r2SCAN+rVV10 run on GdHCl2 (P21/m), (20-1) surface finished: γ_surf = 0.21 J m-2